Compound & Symmetry & Method & Average bond length from Zr to its 4 closest atoms [Å] \\
\hline
Ge1 N8 Si2 Zr3 & Pm, No. 6 & GGA-PBE & 2.061 \\